Calculated properties

1. Bi1 F8 K1 Sr2 (I4/mmm): DFT-r2SCAN splitting of the top two valence bands 1.13 eV
2. Er4Co3Ga16 (P4/mmm): DFT-r2SCAN volume per atom 16.8 A^3/atom
3. C<sub>20</sub>H<sub>20</sub>CoN<sub>6</sub>O<sub>10</sub> (P-1): r²SCAN+rVV10 energy separation to the next valence band of the same spin 0.07 eV, splitting between the highest spin-up and highest spin-down valence states 0.38 eV
4. CsCoRe2O8 (C2/m): r²SCAN+U energy above the convex hull 62 meV/atom, D<sub>calc</sub> 5.01 g/cm3, formation energy with SOC -1.834 eV per atom
5. Ba1 Cu2 O8 P2 (P-1): DFT-r2SCAN effective density of states in the valence band at 300 K 6.2e+20 cm⁻³, energy separation to the next valence band of the same spin 0.00 eV, splitting between the highest spin-up and highest spin-down valence states 0.11 eV
6. Co7 Hf3 Mn2 (R-3m): DFT-r2SCAN hafnium 5d density of states at the Fermi energy per eV per hafnium atom 0.63, manganese 3d density of states at the Fermi energy per eV per manganese atom 0.38, cobalt 3d density of states at the Fermi energy per eV per cobalt atom 0.84
7. Cr1 Cu4 Pd15 (P4/mmm): DFT-r2SCAN chromium 3d density of states at the Fermi energy per eV per chromium atom 1.53, palladium 4d density of states at the Fermi energy per eV per palladium atom 1.28, copper 3d density of states at the Fermi energy per eV per copper atom 0.18
8. Co1 O6 Ru1 Y2 (P2<sub>1</sub>/c): r²SCAN+U EFG tensor eigenvalue V<sub>zz</sub> for Y -7.42 ×10²¹ V/m², asymmetry parameter η of the Y EFG tensor 0.23, EFG tensor eigenvalue V<sub>zz</sub> for Co 10.2 ×10²¹ V/m², asymmetry parameter η of the Co EFG tensor 0.49, Co NQCC (absolute value) 103 MHz, highest zero-field quadrupole resonance frequency of the Co nuclei 21.6 MHz
9. Ca1 F8 La1 Li2 (I-4): DFT-r2SCAN volume per atom 13.0 A^3/atom
10. Cs4 O17 Pu3 Si4 (C2/m): DFT-r2SCAN total magnetic moment per atom 0.36 Bohr magnetons per atom
11. Cr1 Ga1 Se8 V3 (R3m): DFT-r2SCAN saturation magnetic polarisation J<sub>s</sub> 0.34 T
12. Al1 Ni1 Pt1 Zr1 (F-43m): DFT-r2SCAN mean net atomic charge of Zr from Bader analysis 1.72 e, mean net atomic charge of Ni from Bader analysis -0.79 e, mean net atomic charge of Pt from Bader analysis -2.42 e, mean net atomic charge of Al from Bader analysis 1.50 e